Calculated properties

Formula	Symmetry	Case	Method	Result
gold indium gallium telluride Au2InGaTe4	I-4	-	AMSET without the carriers' screening of phonons (r2SCAN's bands fitted to HSE06's, with spin-orbit coupling)	Seebeck coefficient calculated with AMSET at 600 K and a hole concentration of 10¹⁹ cm⁻³ 467 μV K⁻¹; inverse hole lifetime due to polar phonons in the impurity-free crystal at 600 K 118.4 per ps
copper mercury titanium selenide Cu2HgTiSe4	I-42m	temperature: 600, bands: hse06, carriers: holes, doping: 19	AMSET without the carriers' screening of phonons (r2SCAN's bands fitted to HSE06's, with spin-orbit coupling)	Seebeck coefficient calculated with AMSET at 600 K and a hole concentration of 10¹⁹ cm⁻³ 504 μV K⁻¹; AMSET-calculated p-type power factor maximized over carrier concentration at 600 K 20.6 μW/(cm K²); doping-optimised p-type AMSET power factor along the most favourable axis at 600 K 23.1 μW/(cm K²); p-type power factor anisotropy at 600 K (AMSET, best-axis peak over worst-axis value at the same doping) 1.4; dimensionless figure of merit at 600 K, optimized over hole concentration, for an assumed phonon thermal conductivity 0.75
GaZn2HgCu3SiTe8	P-4	temperature: 600, bands: hse06, carriers: holes, doping: 19	AMSET without the carriers' screening of phonons (r2SCAN's bands fitted to HSE06's, with spin-orbit coupling)	Seebeck coefficient calculated with AMSET at 600 K and a hole concentration of 10¹⁹ cm⁻³ 357 μV K⁻¹; AMSET-calculated p-type power factor maximized over carrier concentration at 600 K 18.8 μW/(cm K²); doping-optimised p-type AMSET power factor along the most favourable axis at 600 K 19.4 μW/(cm K²); p-type power factor anisotropy at 600 K (AMSET, best-axis peak over worst-axis value at the same doping) 1.1; dimensionless figure of merit at 600 K, optimized over hole concentration, for an assumed phonon thermal conductivity 0.76
ThBiNSe2	P4/nmm	temperature: 600, bands: hse06, carriers: holes, doping: 19	AMSET without the carriers' screening of phonons (r2SCAN's bands fitted to HSE06's, with spin-orbit coupling)	Seebeck coefficient calculated with AMSET at 600 K and a hole concentration of 10¹⁹ cm⁻³ 48 μV K⁻¹; AMSET-calculated p-type power factor maximized over carrier concentration at 600 K 16.5 μW/(cm K²); doping-optimised p-type AMSET power factor along the most favourable axis at 600 K 24.7 μW/(cm K²); p-type power factor anisotropy at 600 K (AMSET, best-axis peak over worst-axis value at the same doping) 124.5; dimensionless figure of merit at 600 K, optimized over hole concentration, for an assumed phonon thermal conductivity 0.65
copper mercury oxide Cu2HgO2	P41212	temperature: 600, bands: hse06, carriers: holes, doping: 19	AMSET without the carriers' screening of phonons (r2SCAN's bands fitted to HSE06's, with spin-orbit coupling)	Seebeck coefficient calculated with AMSET at 600 K and a hole concentration of 10¹⁹ cm⁻³ 572 μV K⁻¹; AMSET-calculated p-type power factor maximized over carrier concentration at 600 K 7.3 μW/(cm K²); doping-optimised p-type AMSET power factor along the most favourable axis at 600 K 10.9 μW/(cm K²); p-type power factor anisotropy at 600 K (AMSET, best-axis peak over worst-axis value at the same doping) 2.0; dimensionless figure of merit at 600 K, optimized over hole concentration, for an assumed phonon thermal conductivity 0.37
sodium copper indium telluride NaCuIn2Te4	I-4	temperature: 600, bands: hse06, carriers: holes, doping: 19	AMSET without the carriers' screening of phonons (r2SCAN's bands fitted to HSE06's, with spin-orbit coupling)	Seebeck coefficient calculated with AMSET at 600 K and a hole concentration of 10¹⁹ cm⁻³ 398 μV K⁻¹; AMSET-calculated p-type power factor maximized over carrier concentration at 600 K 13.7 μW/(cm K²); doping-optimised p-type AMSET power factor along the most favourable axis at 600 K 13.9 μW/(cm K²); p-type power factor anisotropy at 600 K (AMSET, best-axis peak over worst-axis value at the same doping) 1.0; dimensionless figure of merit at 600 K, optimized over hole concentration, for an assumed phonon thermal conductivity 0.57
BaNiO2	Cmcm	temperature: 600, bands: hse06, carriers: holes, doping: 19	AMSET without the carriers' screening of phonons (r2SCAN's bands fitted to HSE06's, with spin-orbit coupling)	Seebeck coefficient calculated with AMSET at 600 K and a hole concentration of 10¹⁹ cm⁻³ 531 μV K⁻¹; AMSET-calculated p-type power factor maximized over carrier concentration at 600 K 2.9 μW/(cm K²); doping-optimised p-type AMSET power factor along the most favourable axis at 600 K 8.8 μW/(cm K²); p-type power factor anisotropy at 600 K (AMSET, best-axis peak over worst-axis value at the same doping) 722.3; dimensionless figure of merit at 600 K, optimized over hole concentration, for an assumed phonon thermal conductivity 0.16
bismuth nickel oxide Bi2NiO4	P4/ncc	temperature: 600, bands: hse06, carriers: holes, doping: 19	AMSET without the carriers' screening of phonons (r2SCAN's bands fitted to HSE06's, with spin-orbit coupling)	Seebeck coefficient calculated with AMSET at 600 K and a hole concentration of 10¹⁹ cm⁻³ 559 μV K⁻¹; AMSET-calculated p-type power factor maximized over carrier concentration at 600 K 6.2 μW/(cm K²); doping-optimised p-type AMSET power factor along the most favourable axis at 600 K 18.4 μW/(cm K²); p-type power factor anisotropy at 600 K (AMSET, best-axis peak over worst-axis value at the same doping) 116.8; dimensionless figure of merit at 600 K, optimized over hole concentration, for an assumed phonon thermal conductivity 0.32
RbIn5Te8	I-4m2	temperature: 600, bands: hse06, carriers: holes, doping: 19	AMSET without the carriers' screening of phonons (r2SCAN's bands fitted to HSE06's, with spin-orbit coupling)	Seebeck coefficient calculated with AMSET at 600 K and a hole concentration of 10¹⁹ cm⁻³ 398 μV K⁻¹; AMSET-calculated p-type power factor maximized over carrier concentration at 600 K 2.6 μW/(cm K²); doping-optimised p-type AMSET power factor along the most favourable axis at 600 K 3.5 μW/(cm K²); p-type power factor anisotropy at 600 K (AMSET, best-axis peak over worst-axis value at the same doping) 1.6; dimensionless figure of merit at 600 K, optimized over hole concentration, for an assumed phonon thermal conductivity 0.14
HgCd2ZnSb4	I212121	-	AMSET without the carriers' screening of phonons (r2SCAN's bands fitted to HSE06's, with spin-orbit coupling)	Seebeck coefficient calculated with AMSET at 600 K and a hole concentration of 10¹⁹ cm⁻³ 426 μV K⁻¹; inverse hole lifetime due to polar phonons in the impurity-free crystal at 600 K 46.5 per ps; polar optical phonon (POP) fraction of intrinsic hole scattering at 600 K 48 %
BaCeAs2	R-3m	temperature: 600, bands: hse06, carriers: holes, doping: 19	AMSET without the carriers' screening of phonons (r2SCAN's bands fitted to HSE06's, with spin-orbit coupling)	Seebeck coefficient calculated with AMSET at 600 K and a hole concentration of 10¹⁹ cm⁻³ 424 μV K⁻¹; AMSET-calculated p-type power factor maximized over carrier concentration at 600 K 22.8 μW/(cm K²); doping-optimised p-type AMSET power factor along the most favourable axis at 600 K 27.9 μW/(cm K²); p-type power factor anisotropy at 600 K (AMSET, best-axis peak over worst-axis value at the same doping) 1.3; dimensionless figure of merit at 600 K, optimized over hole concentration, for an assumed phonon thermal conductivity 0.61
silver gallium telluride (AgGaTe2)	I-42d	temperature: 600, bands: hse06, carriers: holes, doping: 19	AMSET without the carriers' screening of phonons (r2SCAN's bands fitted to HSE06's, with spin-orbit coupling)	Seebeck coefficient calculated with AMSET at 600 K and a hole concentration of 10¹⁹ cm⁻³ 341 μV K⁻¹; AMSET-calculated p-type power factor maximized over carrier concentration at 600 K 18.8 μW/(cm K²); doping-optimised p-type AMSET power factor along the most favourable axis at 600 K 19.3 μW/(cm K²); p-type power factor anisotropy at 600 K (AMSET, best-axis peak over worst-axis value at the same doping) 1.1; dimensionless figure of merit at 600 K, optimized over hole concentration, for an assumed phonon thermal conductivity 0.63